{"compound": "Nb2ZnAl3", "space_group": "R-3m", "method": "RPA@r2SCAN", "E_form [eV per atom]": -0.3}
{"compound": "Ge2SnS3", "space_group": "P-3m1", "method": "DFT (LDA)", "E_form [eV per atom]": -0.5}
{"compound": "Fe4Pt3Mn", "space_group": "Pmmm", "method": "DFT-PBEsol", "E_form [eV per atom]": -0.1}
{"compound": "Mn2W7", "space_group": "P-3m1", "method": "DFT (r2SCAN)", "E_form [eV per atom]": 0.2}
{"compound": "Ti4CoNi3Si4", "space_group": "Pm", "method": "DFT-PBEsol", "E_form [eV per atom]": -0.9}
{"compound": "Mg2Pt9Au", "space_group": "P4/mmm", "method": "MS-B86bl", "E_form [eV per atom]": -0.4}
{"compound": "HfW2TaC4", "space_group": "C2/m", "method": "SOGGA", "remark": "doubtful: it includes the strain energy of another functional's geometry", "E_form [eV per atom]": -0.4}
{"compound": "WIr4Ag3", "space_group": "I4/mmm", "method": "DFT-PBEsol", "E_form [eV per atom]": 0.3}
{"compound": "Mg7Se5Te2", "space_group": "R3m", "method": "DFT (r2SCAN)", "E_form [eV per atom]": -1.3}
{"compound": "Ag2CuGeSe4", "space_group": "I-4", "method": "SevenNet-l3i5 (machine-learned potential)", "E_form [eV per atom]": -0.2}
{"compound": "Sc3CuSnSe7", "space_group": "P63", "method": "MACE-MPA-0 (machine-learned potential)", "E_form [eV per atom]": -1.1}
{"compound": "HgSnZn2Te4", "space_group": "C2/m", "method": "PET-OMAD-S (machine-learned potential)", "E_form [eV per atom]": -0.2}
{"compound": "MoW2Se3Te3", "space_group": "P3m1", "method": "r2SCAN+rVV10", "E_form [eV per atom]": -0.2}
{"compound": "MnFe2Pt2Ni", "space_group": "P4/mmm", "method": "DFT-PBEsol", "remark": "not the ground state", "E_form [eV per atom]": -0.1}
{"compound": "LaPtAl2", "space_group": "Cmcm", "method": "SevenNet-0 (machine-learned potential)", "E_form [eV per atom]": -1.0}
{"compound": "Au2HfSe3", "space_group": "C2/m", "method": "SOGGA", "remark": "doubtful: it includes the strain energy of another functional's geometry", "E_form [eV per atom]": -0.5}
{"compound": "YMn2Co2", "space_group": "I4/mmm", "method": "DFT-PBEsol", "remark": "not the ground state", "E_form [eV per atom]": 0.0}
{"compound": "Hf6RuTeSe", "space_group": "P-6", "method": "vdW-DF-cx", "remark": "doubtful: it includes the strain energy of another functional's geometry", "E_form [eV per atom]": -0.5}
{"compound": "BaBi2Al2O7", "space_group": "R32", "method": "optB88-vdW", "remark": "doubtful: it includes the strain energy of another functional's geometry", "E_form [eV per atom]": -2.4}
{"compound": "La4CuIn3", "space_group": "P4/mmm", "method": "PET-OMat-S (machine-learned potential)", "E_form [eV per atom]": -0.4}
{"compound": "CaMgSn2P4", "space_group": "I-4", "method": "DFT-PBEsol", "E_form [eV per atom]": -0.3}
{"compound": "Zr3Co8In", "space_group": "P3m1", "system": "FM state", "method": "DFT (r2SCAN)", "E_form [eV per atom]": -0.2}
{"compound": "SrMg5Se6", "space_group": "C2/m", "method": "hybrid DFT (HSE06)", "E_form [eV per atom]": -1.5}
{"compound": "Ti2Nb2MoNi", "space_group": "P4mm", "method": "DFT (r2SCAN)", "E_form [eV per atom]": -0.1}
{"compound": "ZrTiNi2Ge4", "space_group": "P4mm", "method": "DFT-PBEsol", "E_form [eV per atom]": -0.6}
{"compound": "Sr3SiN3", "space_group": "R-3", "method": "PBEsol+D3(BJ)", "remark": "doubtful: it includes the strain energy of another functional's geometry", "E_form [eV per atom]": -1.3}
{"compound": "Al6P3AsSb2", "space_group": "P3m1", "method": "hybrid DFT (HSE06)", "E_form [eV per atom]": -0.5}
{"compound": "Mg2Cd3SeTe4", "space_group": "Cm", "method": "DFT-PBEsol", "E_form [eV per atom]": -0.6}
{"compound": "FePd6Au", "space_group": "P4/mmm", "method": "MACE-MPA-0 (machine-learned potential)", "E_form [eV per atom]": -0.1}
{"compound": "La6BiSe8", "space_group": "Fm-3m", "method": "PET-OMat-S (machine-learned potential)", "E_form [eV per atom]": -1.7}
{"compound": "VPt4Se8Te2", "space_group": "P3m1", "method": "optPBE-vdW", "E_form [eV per atom]": -0.4}
{"compound": "Ta4Ru5Al", "space_group": "P4/mmm", "method": "PET-OMat-S (machine-learned potential)", "E_form [eV per atom]": -0.4}